First-principles data

formula  system  functional  remark  in-plane IR intensity per cell (x + y) [km/mol]
α-cristobalite SiO2(101) slab bearing 4.9 single silanols (≡Si-OH) per square nanometer of surface  band of the Hf-O stretch of O bonded to Ge and Hf (mixed with the Ge-O stretch of O bonded to Ge and Hf; one mode per cell) at the reacting site after the step Ge-O-H* + HfCl4 → Ge-O-HfCl3* + HCl (earlier: GeCl4 binds at O-H and loses Cl as HCl, then H2O replaces the grafted group's Cl with OH, releasing HCl (three times)), supercell cross-section 1.6 nm²  PBEsol  not checked against measurements; the product may have lower forms; rough, from few k-points  120